Crystal  Symmetry  Method  Result
Rb3LiBe4As4  No. 8  HSE  calculated band gap 2.29 eV
SrAg2O4  No. 88  GGA-PBEsol  calculated least direct gap 1.19 eV
PbCu(OH)4·H2O  No. 1  r²SCAN  net moment 0.00 μB/atom
ZrIr3B4  No. 176  r²SCAN  calculated band gap 0.00 eV